First-principles data

## reaction cymene* → cyclo[C(C(CH3)2)CHCHC(CH3)CHCH]* + H* on Ru(10-11), cymene: p-cymene
r2SCAN+rVV10//rev-vdW-DF2 results
remark: not checked against measurements
reaction energy with each species adsorbed separately: -0.63 eV

## the reaction MoCl5* → MoCl4* + Cl* on Mo(110)
r2SCAN+rVV10//rev-vdW-DF2 results
remark: this method puts whole depositions too far uphill
reaction energy with each species adsorbed separately: -1.32 eV